We ran r²SCAN+U on Sr2MnCrO6 in P4/mmm (remark: metallic, and in good metals electrons carry most of the heat) and found that its bulk over shear modulus is 1.64, its longitudinal sound speed is 7.74 km/s, its transverse sound speed is 4.49 km/s, its mean sound speed is 4.98 km/s, its Debye temperature is 666 K and its minimum lattice thermal conductivity is 1.9 W/(m K).

We ran r2SCAN meta-GGA on Co3RuS8 in R-3 (remark: metallic, and in good metals electrons carry most of the heat) and found that its bulk over shear modulus is 1.58, its longitudinal sound speed is 6.75 km/s, its transverse sound speed is 3.95 km/s, its mean sound speed is 4.38 km/s, its Debye temperature is 537 K and its minimum lattice thermal conductivity is 1.4 W/(m K).

When ZrTiCu4 in P4/mmm is calculated with r2SCAN meta-GGA (remark: metallic, and in good metals electrons carry most of the heat), the bulk over shear modulus is 3.94, the longitudinal sound speed is 4.99 km/s, the transverse sound speed is 2.17 km/s, the mean sound speed is 2.45 km/s, the Debye temperature is 301 K and the minimum lattice thermal conductivity is 0.88 W/(m K).

When YAgGa2 in Pnma is calculated with r2SCAN meta-GGA (remark: metallic, and in good metals electrons carry most of the heat), the bulk over shear modulus is 1.67, the longitudinal sound speed is 4.70 km/s, the transverse sound speed is 2.71 km/s, the mean sound speed is 3.01 km/s, the Debye temperature is 336 K and the minimum lattice thermal conductivity is 0.79 W/(m K).

We ran r2SCAN meta-GGA on Zr5Mn4Ni in P4/mmm (remark: metallic, and in good metals electrons carry most of the heat) and found that its bulk over shear modulus is 1.97, its longitudinal sound speed is 4.81 km/s, its transverse sound speed is 2.65 km/s, its mean sound speed is 2.95 km/s, its Debye temperature is 333 K and its minimum lattice thermal conductivity is 0.81 W/(m K).

We ran r²SCAN+U on NiCoGeO4 in Imma and found that its bulk over shear modulus is 2.39, its longitudinal sound speed is 7.28 km/s, its transverse sound speed is 3.77 km/s, its mean sound speed is 4.22 km/s, its Debye temperature is 580 K and its minimum lattice thermal conductivity is 1.8 W/(m K).

We ran r2SCAN meta-GGA on warwickite MgGaO(BO3) and found that its bulk over shear modulus is 2.00, its longitudinal sound speed is 7.99 km/s, its transverse sound speed is 4.38 km/s, its mean sound speed is 4.88 km/s, its Debye temperature is 689 K and its minimum lattice thermal conductivity is 2.1 W/(m K).

When La3Co2(CN)2N in I4/mmm is calculated with r2SCAN meta-GGA (remark: metallic, and in good metals electrons carry most of the heat), the bulk over shear modulus is 1.97, the longitudinal sound speed is 6.19 km/s, the transverse sound speed is 3.40 km/s, the mean sound speed is 3.79 km/s, the Debye temperature is 475 K and the minimum lattice thermal conductivity is 1.3 W/(m K).

We ran r²SCAN+U on Na2MnCl4 in Pbam and found that its bulk over shear modulus is 2.17, its longitudinal sound speed is 4.34 km/s, its transverse sound speed is 2.32 km/s, its mean sound speed is 2.59 km/s, its Debye temperature is 273 K and its minimum lattice thermal conductivity is 0.62 W/(m K).

We ran r2SCAN meta-GGA on La7RuPt4 in Cm (remark: metallic, and in good metals electrons carry most of the heat) and found that its bulk over shear modulus is 3.63, its longitudinal sound speed is 2.99 km/s, its transverse sound speed is 1.34 km/s, its mean sound speed is 1.52 km/s, its Debye temperature is 147 K and its minimum lattice thermal conductivity is 0.33 W/(m K).

When Cu3OF5 in P-1 is calculated with r2SCAN meta-GGA, the bulk over shear modulus is 2.39, the longitudinal sound speed is 5.16 km/s, the transverse sound speed is 2.67 km/s, the mean sound speed is 2.99 km/s, the Debye temperature is 401 K and the minimum lattice thermal conductivity is 1.2 W/(m K).

When Y2Fe3 in Cmce is calculated with r2SCAN meta-GGA (remark: metallic, and in good metals electrons carry most of the heat), the bulk over shear modulus is 2.29, the longitudinal sound speed is 4.43 km/s, the transverse sound speed is 2.33 km/s, the mean sound speed is 2.60 km/s, the Debye temperature is 290 K and the minimum lattice thermal conductivity is 0.71 W/(m K).